compound & case & functional & remark & formation energy relative to monoclinic P21/c bulk and gas-phase H$_{2}$O at 0 K [meV per cation] & bulk energy difference ΔE, parent phase minus monoclinic (P21/c) phase [meV per cation] \\
\hline
freestanding polar orthorhombic (Pmn2_1) HfO$_{2}$ (100) slab with 8 cation layers & indexing cell 3.4 Å × 5.1 Å × 3.8 Å, H$_{2}$O uptake of 2 per 39 Å² per side & r2SCAN on r2SCAN+rVV10 geometries & not checked against measurements & 210.8 & 125.0 \\
freestanding (011)-oriented antipolar Pbca Hf$_{0.5}$Zr$_{0.5}$O$_{2}$ thin film with a thickness of 8 cation layers & hkl relative to a 10.0 Å × 5.2 Å × 5.1 Å cell, alternating Hf and Zr cation planes, each surface covered with 6 H$_{2}$O per 73 Å² cell & r2SCAN+rVV10 & not checked against measurements & -7.0 & 21.6 \\
a free-standing (210) film of 8 cation layers cut from antipolar orthorhombic (Pbca) ZrO2 & indexed on a 10.1 × 5.3 × 5.1 Å cell, with 6 H2O taken up on each face per 74 Å² cell & r2SCAN on r2SCAN+rVV10 geometries & not checked against measurements & -56.6 & 39.8 \\